## bare Mo(110) versus amorphous Si3N4 with 4.3 NH2 and 4.3 NH per nm², initial uptake of MoO2Cl2 after the inhibitor acetylacetone (enol) (100 Pa; a layer with a one-molecule gap in each cell wherever it stays), precursor at 10 Pa
transition-state theory on r2SCAN+rVV10 (no better than guessing on published processes) results
remark: this method missed its lab check on sticking probabilities; first steps on ideal surfaces, not a film's selectivity; one patch of a glass that a learned potential made; the slab has a lower form; this approach missed its lab check on selectivity; uptake on Mo(110) may be too high
log10[uptake rate on Mo(110) / uptake rate on Si₃N₄] at 550 °C: 6.1